Simulation summary

Formula; Symmetry; System; measured; Functional; Remark; Result
RhHfGe; P-62m; -; -; LAK; -; energy of formation -0.87 eV/atom
juangodoyite (CuNa2C2O6); -; -; -; DFT-PBEsol; -; theoretical band gap 0.63 eV
CsH2AsO4; P21/m; -; CsH2AsO4 (I-42d): density = 3.53 g/cm³ (single crystal); DFT-PBE; -; "lattice constant a 5.191 Å; lattice constant b 6.641 Å; lattice constant c 8.175 Å; density 3.381 g/cm³; mean distance to the nearest neighbour 1.514 Å; β of the conventional cell 107.4 °"
BiCuO2; P4mm; -; -; vdW-DF2; -; "density of states at the Fermi level 0.180 states/eV per atom; mean Fermi velocity 5.233 10⁵ m/s"
TaTiSiGe; Pmm2; -; -; DFT-PBEsol; -; "lattice constant a 3.524 Å; lattice constant b 7.591 Å; lattice constant c 4.622 Å; density 8.849 g/cm³; mean distance to the nearest neighbour 2.578 Å"
AlAuRu3B7; Pm; -; -; PET-MAD-S 1.6 (machine-learned potential); -; bulk modulus 126 GPa
Zn2HgCdS4; P3m1; -; -; DFT-PBE; -; mean electron mass 0.10 m_e
ZnMgCd2S4; P2221; -; -; DFT-PBEsol; -; volume 22.7 Å³/atom
MoSeTe; R3m; -; -; rev-vdW-DF2; -; volume 23.5 Å³/atom
GeS; -; two-dimensional (2D) nanosheet, +1% biaxial strain in its plane; -; DFT-PBE; -; electron affinity 3.31 eV
RhPt; R-3m; -; -; PET-OMat-S (machine-learned potential); -; volume 14.8 Å³/atom
CoPtSi2; P21; -1% biaxial strain in the (001) plane; -; DFT-PBE; -; "longest distance from Pt to its first shell of neighbours 3.011 Å; strain normal to the (001) plane 1.796 %"
Nb2Ni2GeSi3; Pm; -; -; DFT-PBE; -; density of states within about 0.2 eV of the Fermi level 0.458 states/eV per atom
cubic perovskite ZnKF3; -; -; -; DFT-r2SCAN; doubtful; hole mass (harmonic mean over directions) 1.224 m_e
Sn2AuSb2; C222; -; -; PBEsol+D3(BJ); -; theoretical band gap 0.00 eV
Sn2Cu3Au3; P-6m2; -; -; DFT-PBE; -; volume 17.6 Å³/atom